ordered Ga0.75Al0.25P0.75Sb0.25 (space group Amm2) | DD-PBE0 | calculated maximum gap around the Fermi energy: 0.624 eV | calculated energy gap between occupied and unoccupied states: 0.624 eV
MgZn2Al3Sb3Te3 (space group Cm) | PBEsol+D3(BJ) (remark: doubtful: it includes the strain energy of another functional's geometry) | ΔEf: -0.2 eV per atom
KGaSe2 (space group C2/c) | PET-OMat-S (machine-learned potential) | compression modulus: 13 GPa
Rh5CoAl4, thin film exposing the (110) face, ~8 Å thick, outermost Al replaced by Ga | HSE06 hybrid DFT | net magnetic moment μ: 0.3 μB/atom